Simulation summary

With RPBE//r2SCAN+rVV10, we obtain for the reaction O-SiMe3* + ZrCp(NMe2)3 → O-Zr(C5H5)(NMe2)2* + SiMe3(NMe2) (inhibitor's displacement; following O-H* + SiMe3(NMe2) → O-SiMe3* + HNMe2; the grafted Si is bonded to one O of the surface) on hydroxylated (101) surface of α-cristobalite SiO2, 4.9 OH nm⁻², all single silanols (A = 1.63 nm² per surface cell) (remark: not checked against measurements; a lower path may exist; includes a rearrangement after desorption) an E_a,overall incl. desorption (largest energy increase from any state to a later one) of 3.29 eV.